At the SevenNet-0 (machine-learned potential) level, SrCaHf2O6 (P4/mmm) (remark: without LO-TO splitting) shows a highest zone-center phonon of 798 cm⁻¹. At the GGA-PBEsol level, Co2CuAl (P4/mmm) (remark: without LO-TO splitting) shows a highest zone-center phonon of 347 cm⁻¹. According to r²SCAN, InGaAlP3 (P3m1) (cell parameters taken from InGaAlAs3) (remark: without LO-TO splitting) has a highest zone-center phonon of 387 cm⁻¹. According to r²SCAN, SrMg2Zn2 (I4/mmm) (remark: without LO-TO splitting) has a highest zone-center phonon of 240 cm⁻¹. At the GGA-PBEsol level, NpFe2Si2 (I4/mmm) (ε_biax = +4.5% in the (001) plane) (remark: without LO-TO splitting) shows a highest zone-center phonon of 432 cm⁻¹. At the PET-OMat-S (machine-learned potential) level, CrFeSi2 (Fm-3m) (remark: without LO-TO splitting) shows a highest zone-center phonon of 315 cm⁻¹. According to GGA-PBEsol, BaPd2Zn (Pmmn) (remark: without LO-TO splitting) has a highest zone-center phonon of 228 cm⁻¹. At the PET-OMAD-S (machine-learned potential) level, Sr2AgPd3Al4 (P-4m2) (remark: without LO-TO splitting) shows a highest zone-center phonon of 287 cm⁻¹. According to HSE06+D3(BJ), C10H4Cl5NO2S (P-1) (uniaxial strain ∥ [001]: -1%) (remark: without LO-TO splitting) has a highest zone-center phonon of 3234 cm⁻¹. According to PET-MAD-S 1.6+D3(BJ) (machine-learned potential), Sc2Bi2Sb2Te9 (Cm) (remark: without LO-TO splitting) has a highest zone-center phonon of 220 cm⁻¹. At the MACE-MPA-0 (machine-learned potential) level, Sc2CoVO6 (R3) (remark: without LO-TO splitting) shows a highest zone-center phonon of 607 cm⁻¹. According to SevenNet-l3i5 (machine-learned potential), Mg2NbSb3 (Cmcm) (remark: without LO-TO splitting) has a highest zone-center phonon of 317 cm⁻¹. According to MACE-MPA-0 (machine-learned potential), Fe8GaC4 (I4/m) (remark: without LO-TO splitting) has a highest zone-center phonon of 556 cm⁻¹. At the MACE-MPA-0 (machine-learned potential) level, Ti4AuAsN2 (P-6m2) (remark: without LO-TO splitting) shows a highest zone-center phonon of 500 cm⁻¹. At the GGA-PBEsol level, AgIn5 (P4/mmm) (remark: without LO-TO splitting) shows a highest zone-center phonon of 116 cm⁻¹. At the GGA-PBEsol level, Mn3Co2 (C2/c) (remark: without LO-TO splitting) shows a highest zone-center phonon of 318 cm⁻¹. At the GGA-PBEsol level, Pb3Zn3S4Te2 (P3m1) (remark: without LO-TO splitting) shows a highest zone-center phonon of 299 cm⁻¹. At the PET-MAD-S 1.6+D3(BJ) (machine-learned potential) level, Zn2Sc2S2Se3 (P-3m1) (remark: without LO-TO splitting) shows a highest zone-center phonon of 467 cm⁻¹. According to rVV10, tetragonal CHN (P = 0.5 GPa) (remark: without LO-TO splitting) has a highest zone-center phonon of 3135 cm⁻¹. According to Stillinger-Weber (force field), HgCdSTe (R3m) (ε_biax = +2% in the (0001) plane) (remark: without LO-TO splitting) has a highest zone-center phonon of 317 cm⁻¹. According to GGA-PBEsol, GaVO4 (I41/a) (remark: without LO-TO splitting) has a highest zone-center phonon of 842 cm⁻¹. According to GGA-PBEsol, SrCuBi (P4/nmm) (remark: without LO-TO splitting) has a highest zone-center phonon of 138 cm⁻¹. According to GGA-PBEsol, NpP (P63/mmc) (remark: without LO-TO splitting) has a highest zone-center phonon of 269 cm⁻¹. According to PET-OMAD-S (machine-learned potential), CaCu2In2S5 (P1) (remark: without LO-TO splitting) has a highest zone-center phonon of 349 cm⁻¹. According to GGA-PBEsol, In5Ga2Sb7 (R3m) (remark: without LO-TO splitting) has a highest zone-center phonon of 201 cm⁻¹. At the SevenNet-l3i5 (machine-learned potential) level, Yb2PdAuSb2 (P-4m2) (remark: without LO-TO splitting) shows a highest zone-center phonon of 122 cm⁻¹. At the PET-OMat-S (machine-learned potential) level, K4Mg2SnSi (Amm2) (remark: without LO-TO splitting) shows a highest zone-center phonon of 351 cm⁻¹. According to MACE-MPA-0 (machine-learned potential), WRhCoCu (F-43m) (remark: without LO-TO splitting) has a highest zone-center phonon of 196 cm⁻¹. At the GGA-PBEsol level, Gd6UO12 (R-3) (remark: without LO-TO splitting) shows a highest zone-center phonon of 704 cm⁻¹. At the MACE-MPA-0 (machine-learned potential) level, a sheet of AlSe (-2% biaxial strain in its plane) (remark: without LO-TO splitting) shows a highest zone-center phonon of 427 cm⁻¹. According to PET-OMat-S (machine-learned potential), Sn6GePb5 (P3m1) (remark: without LO-TO splitting) has a highest zone-center phonon of 186 cm⁻¹. At the MACE-MPA-0 (machine-learned potential) level, LaRuPbSi (P21/m) (remark: without LO-TO splitting) shows a highest zone-center phonon of 361 cm⁻¹.